Calculated properties

DFT (PBEsol) run on GaInS3 [#155] finished: volume = 19.9 Å³ per atom
DFT (PBEsol) run on FeSn2W [#4], (010) in-plane biaxial strain of +0.8% finished: volume = 17.8 Å³ per atom
PBE+U run on Al3CoO8Sr2 [#4] finished: volume = 14.5 Å³ per atom
DFT-LDA run on AlGaInO6Sc [#146], +0.75% uniaxial strain parallel to [0001] finished: volume = 10.3 Å³ per atom
DFT (PBEsol) run on LuO3Sc [#156] finished: volume = 11.5 Å³ per atom
DFT (PBE) run on Ag2CuSn [Pm] finished: volume = 18.0 Å³ per atom
DFT (PBEsol) run on As2GaIn3P2 [#38] finished: volume = 25.4 Å³ per atom
DFT (r2SCAN) run on HfSi4Ti3 [#11], ordered P21/m structure with 40% unlike-atom pairs finished: volume = 15.3 Å³ per atom
PET-OMat-S (machine-learned potential) run on O5VW [#38] finished: volume = 13.3 Å³ per atom
DFT-LDA run on CaHg2P2 [I4/mmm] finished: volume = 21.3 Å³ per atom
CHGNet 0.3.0+D3(BJ) (machine-learned potential) run on Al4InN6Sc [#8], (001) in-plane biaxial strain of -3% finished: volume = 11.4 Å³ per atom
DFT (r2SCAN) run on Ge7Si5 [#156], (10-10) in-plane biaxial strain of -3% finished: volume = 20.6 Å³ per atom